Simulation summary

Q: What does DFT-r2SCAN give for tantalum substituting for niobium (Ta_Nb) in N₃Nb₄ [I4/mmm] (most favorable crystallographically distinct site, rich conditions limited only by the pure elements or spontaneous vacancies, no other intermetallics or compounds included) (remark: not checked against measurements)?
A: The Ta impurity formation energy in the Nb-rich limit, referenced to bulk Ta is -0.03 eV and the Ta impurity formation energy in the N-rich limit, referenced to bulk Ta is -1.66 eV.

Task: estimate the PBEsol on r2SCAN geometries result for gold substituting for vanadium (Au_V) in divanadium nitride [P3̄1m] (chemical-potential range limited by precipitation of the pure elements or by vacancies forming spontaneously, without other compounds as competing phases) (remark: not checked against measurements).
Answer: Au impurity formation energy in the V-rich limit, referenced to bulk Au 4.43 eV and Au impurity formation energy in the N-rich limit, referenced to bulk Au 2.75 eV

Q: What does r2SCAN+rVV10 on r2SCAN geometries give for a-SiOₓ, x = 1.5, with a single Co interstitial (charge state q = +2, electron chemical potential at midgap, average over the cells' most stable sites) (remark: not checked against measurements; the glass is a bond-switching model)?
A: The formation energy in the Co-rich limit (bulk Co reference) is 4.97 eV and the solution energy with a gas-phase Co atom as reference is 0.08 eV.

Task: estimate the optB86b-vdW on r2SCAN geometries result for Rh on Hf's site in Hf [P63/mmc] (remark: not checked against measurements).
Answer: Rh defect formation energy (reference: elemental bulk Rh) -0.52 eV